DFT results

CuAu-I ordered InGaAs2 (P-4m2), Re on Ga's site, net spin 1 μB at charge +1 and 0 μB at charge 0 by HISS (remark: such values missed their lab check) -> energy released on relaxing charge state +1 from the equilibrium geometry of charge state 0 to its own 0.08 eV, Huang–Rhys factor in charge state +1, starting from the geometry of charge state 0 4.0, ħω_eff, charge state q = +1, along the +1/0 configuration coordinate 19 meV, energy released on relaxing charge state 0 from the equilibrium geometry of charge state +1 to its own 0.08 eV, Huang–Rhys factor in charge state 0, starting from the geometry of charge state +1 3.9, ħω_eff, charge state q = 0, along the +1/0 configuration coordinate 20 meV
alpha-quartz SiO₂ (P3₂21), (N(O) + Zr(Si)) complex, charge +1, atom: O with 1 N at 1.47 Å, 1 Si at 1.67 Å and 1 Zr at 2.66 Å, 1.4 Å from the defect by r2SCAN -> ground-state Bader charge of O -0.98 e, defect-induced change in the Bader charge on oxygen 0.64 e
2H-WSe₂, (N(Se) + P(Se)) complex, 2H polytype, at the measured lattice, charge 0, C1 symmetry, atom: the defect's P, with 3 W as neighbours by r2SCAN -> largest principal self-force constant with all other atoms frozen 13.7 eV/Å², second-largest eigenvalue of the single-atom Hessian (all other atoms frozen) 12.6 eV/Å², minimum principal value of the onsite force-constant tensor Φii (all other atoms clamped) 12.3 eV/Å²
m-ZrO₂, Sb(Zr), total spin moment of 1 μB in the 0 charge state and 0 μB in the -1 charge state by HISS + one-dimensional multiphonon theory with HSE06 coupling (remark: one charge is never the lowest (negative U); such values missed their lab check badly, and real capture can be far faster) -> electron capture cross-section σn at 300 K via direct multiphonon emission, defect charge q = 0 before capture 8.7e-19 cm²
amorphous In-Zn oxide (In:Zn = 5:1), Zn atom (neighbours O at 1.95, 2.05, 2.05 and 2.19 Å; H at 1.89 Å; nearest metal In at 3.06 Å; 1.89 Å from the defect) at an O vacancy holding one H (charge +1; as H on metal; the missing O was bonded to 3 In and 1 Zn; nearest metals In at 1.8 Å, In at 2.0 Å, Zn at 2.2 Å, In at 2.4 Å and In at 3.4 Å) by HSE06 on r2SCAN geometries (remark: such values missed their lab check; a learned potential made the glass; includes a lasting rearrangement of the glass) -> ⁶⁷Zn NMR quadrupolar coupling parameter C_Q 15.4 MHz, quadrupolar asymmetry 0.82
gaseous FeCpMe(CO)2⁺, doublet, cation of: dicarbonyl(cyclopentadienyl)(methyl)iron by ωB97X-D3(BJ) -> sum of Hirshfeld atomic spin populations over the Cp ligand -0.02, Hirshfeld spin population on CH₃ 0.00, lowest integrated Hirshfeld spin density on a single carbonyl ligand -0.02, maximum Hirshfeld spin population on a single CO ligand 0.01
HfO₂(-111) (monoclinic, clean surface), surface Hf atom (bonded to 6 O, and to N of the adsorbate; 1.1 Å below the adsorbate-free surface's top heavy atom) beside intact adsorbed HNMe2, coverage 0.76 × 10¹⁴ cm⁻² by r2SCAN ΔSCF on r2SCAN+rVV10 geometries (remark: its lab check passed, but had no case like this; its calibration, in a metal, may not carry over; less sure for a transition metal in a compound) -> binding energy Eb of the hafnium 4f7/2 level with respect to the vacuum level of the surface without adsorbates (calibrated to one measured line) 21.74 eV
4H-SiC (P63mc), C on Si's site next to Ga on Si's site, 4H polytype, charge -1, Cs symmetry, local vibrational mode: the 2nd highest of 4, mostly of atoms other than the defect's C, in a phonon gap by PBEsol at r2SCAN's lattice (remark: its lab check passed, but had no case like this) -> harmonic vibrational frequency 684 1/cm
ordered Hf₀.₅Zr₀.₅O₂ (Pc), (Oᵢ + Oᵢ) complex, polar orthorhombic phase, Hf and Zr in alternate (001) planes, charge 0, at a 3-fold site of O, C1 symmetry, local vibrational mode: the highest of 2, mainly a stretch of O-O by r2SCAN (remark: its lab check passed, but had no case like this; the structure may be metastable in r2SCAN) -> harmonic isotopic frequency shift on replacing ¹⁶O with ¹⁸O at both O sites of the defect -21.4 1/cm, ν_harm(¹⁸O) − ν_harm(¹⁶O) for substitution of one oxygen atom 1.45 Å from the O of the defect -29.6 1/cm
the reaction cyclo[CCCHCHCCHCHCH]* → CHCHCCCHCHCCH* on Rh(100) by optB88-vdW//rev-vdW-DF2 (remark: the same calculation in rev-vdW-DF2 missed its lab check) -> forward barrier Ea,fwd, referenced to the adsorbed reactant 0.92 eV
solid Fe(C18H26Si) (C18H26Si has SMILES CC1(C)C=C[C-]([Si](C)(C)[C-]2C=CC(C)(C)C=C2)C=C1), P21/c molecular crystal with 4 formula units in the primitive unit cell by r2SCAN-D4//rev-vdW-DF2 (remark: the same calculation in rev-vdW-DF2 missed its lab check on differences between like compounds) -> electronic sublimation energy (no vibrational corrections) 93.8 kJ mol⁻¹, molar enthalpy of sublimation at T = 298 K, taken as the electronic sublimation energy minus 2RT 88.9 kJ mol⁻¹, D4 dispersion contribution to the static sublimation energy 69.1 kJ mol⁻¹
amorphous oxide with a metal composition of In:Ga:Zn = 1:3:6, O atom (bonded to 1 In, 1 Ga and 1 Zn; 2.32 Å from the defect) at interstitial H (charge -1; as H on metal; nearest metals Zn at 1.7 Å, Zn at 1.7 Å, Ga at 2.9 Å, Zn at 3.1 Å and Ga at 3.4 Å) by HSE06 on r2SCAN geometries (remark: such values missed their lab check; a learned potential made the glass; usually not the lowest form at this charge) -> electric quadrupole coupling constant C_Q of the O-17 nucleus 5.78 MHz
layer of adsorbed CH on the Al/Cu-terminated (101) facet of θ-CuAl₂, simulation cell of 1.41 nm² in the surface plane by RPBE//rev-vdW-DF2 (remark: not checked against measurements; the surface itself rearranges) -> mean energy of formation per adsorbate from CH₄(g) and H₂(g) at 4.3 per nm² 2.01 eV, mean energy of formation per adsorbate from CH₄(g) and H₂(g) at 6.4 per nm² 2.00 eV
the reaction HI* → H* + I* on Si-terminated NiSi2(111) precovered with 6.9 I per nm², 1.15 nm² cell by RPBE//rev-vdW-DF2 (remark: any barrier to entering the layer is left out) -> energy of the activated complex relative to the reactant in the gas phase 0.96 eV
alpha-Ge, (Ga(Ge) + P(Ge)) complex, at the measured lattice, charge 0, atom: P with 3 Ge at 2.40 Å and 1 Ga at 2.41 Å, part of the defect by r2SCAN ΔSCF (remark: such values missed their lab check, which had only other elements; one k-point can split like atoms by about 0.3 eV) -> ΔEB(P 2p) relative to P_Ge (q = +1) -0.48 eV, initial-state term of ΔEB(P 2p) (reference: P on the Ge site, defect charge +1) -0.54 eV, final-state relaxation contribution to the P 2p BE shift (reference: P on the Ge sublattice at charge +1) 0.06 eV
nitrogen replacing a dangling-bond germanium atom back-bonded to three germanium atoms close to the Ge(001)–GeO₂ interface, 1.5 Å deep in Ge, measured from interface 2 by HISS (remark: one site in one model; one charge is only metastable; the same calculation in HSE06 missed its lab check) -> E(0/-1) − EV, with EV of Ge 1.06 eV, E(-1/-2) − EV, with EV of Ge 1.21 eV